{"formula": "TaSiSb", "sg": "P4/nmm, No. 129", "xc": "r²SCAN", "magnetic moment [μB/atom]": 0.00}